Calculated properties

At the DFT (PBEsol) level, antipolar orthorhombic (Pbca) Hf0.5Zr0.5O2 with Al on 6.25% of the cation sites and compensating vacancies on 1.56% of the O sites (clamped to the polar phase's (001) plane at -2% biaxial strain, in its own lowest orientation, one quasi-random Hf15Zr15Al2O63 cell) (remark: not checked against measurements) shows a ΔE relative to the polar Pca2_1 film of -24.4 meV per formula unit.
According to HSE06 hybrid DFT, the point defect Ir_{i} in 4H-carborundum [P63mc, no. 186] (net spin moment: 1 μB for charge +2, 0 μB for charge +1, metastable defect configuration for charge +1) (remark: one charge is never the lowest (negative U); a lower electronic state was found; such energies were too low in their lab check) has a vertical emission energy for radiative capture of an electron by the defect in charge state +2 of 0.88 eV, a vertical photoionization energy for electron emission from charge state +1 of 2.29 eV, an Eem for hole capture at q = +1 (vertical, if radiative) of 0.85 eV and a vertical photoionization energy for hole emission from charge state +2 of 2.27 eV.
At the r2SCAN meta-GGA level, the (V_{Ga}–Zn_{Ga}) defect complex in gallium mononitride (ground-state configuration along the migration path) (remark: the pair may not be bound; a rival form or path lies close; an unsure charge correction; not checked against measurements) shows a relaxation volume (charge state -4, electron reservoir at the VBM) of 7.4 Å^3 and a relaxation volume in charge state -4 with the Fermi level at the conduction band minimum of -15.5 Å^3.
According to r2SCAN+rVV10, the band of the torsion of OH bonded to Si (the lower in wavenumber of 2 such; 2 modes per cell) at the reacting site after the step O-SiHCl2* + H2O → O-SiHCl(OH)* + HCl (earlier: SiHCl3 binds at O-H and loses Cl as HCl) on amorphous SiO2 with 4.1 OH/nm² (supercell cross-section 1.5 nm²) (remark: not checked against measurements; one small patch, and a learned potential made the glass; the product may have lower forms; less sure, as it couples to atoms that were held) has an integrated IR absorption intensity per cell, polarised along the surface normal of 47 km/mol.
At the ωB97M-V with measured sublimation enthalpies level, the balanced reaction Ru(PF3)5(g) + 15 CH3CH2OH(g) ⟶ Ru(s) + 15 HF(g) + 5 PH3(g) + 15 CH3CHO(g) (remark: this method missed its lab check) shows a ΔHr at 298 K of 20.91 eV.
According to RPBE + Boltzmann transport, nickel monosilicide [Pmmn, no. 59] (in the setting with a < b) (remark: the same calculation in r2SCAN missed its lab check) has a phonon-limited electrical resistivity along a at 373 K of 16.7 μΩ·cm, a ρph along the b axis at 373 K of 16.0 μΩ·cm, a ρc(373 K), phonon-limited of 10.1 μΩ·cm and a phonon-limited electrical resistivity at 373 K, averaged over directions of 13.5 μΩ·cm.
At the r2SCAN meta-GGA level, a Ga atom (neighbours O at 1.85, 1.86 and 1.90 Å; nearest metal Zn at 2.85 Å; 3.9 Å from the defect) with the most spin in its sphere at an O vacancy holding one H (charge 0; as H on metal; the missing O was bonded to 4 Zn; nearest metals Zn at 1.7 Å, Zn at 2.0 Å, Zn at 2.3 Å, Zn at 2.7 Å and Zn at 3.2 Å) in amorphous oxide of Ga and Zn in the atomic ratio 1:2 (remark: not checked against measurements; a learned potential made the glass; it may ionize in a larger cell; this method's Ga and In couplings were 30 to 70% too small in two measured radicals; the isotropic part lacks core polarization; this form is never the stable one in HSE06) shows a Fermi contact term of the ⁶⁹Ga nucleus of 2727 MHz, a smallest-magnitude ⁶⁹Ga A-tensor principal value of 2653 MHz, a principal value of A(⁶⁹Ga) with the second-largest magnitude of 2655 MHz and a principal ⁶⁹Ga hyperfine coupling constant of largest magnitude of 2874 MHz.
At the r2SCAN + a Boltzmann size-effect model level, 6R-calcium disilicide [R-3m, no. 166] ((10-10) surface orientation, [-12-10] transport direction, no grain boundaries, purely diffuse surface scattering) (remark: not checked against measurements; its bulk resistivity comes from a calculation that missed its lab check) shows a square-wire resistivity at 295 K and 5 nm linewidth of 79.0 μΩ·cm, a square-wire resistivity at 295 K and 10 nm linewidth of 55.2 μΩ·cm and a square-wire resistivity at 295 K and 20 nm linewidth of 41.7 μΩ·cm.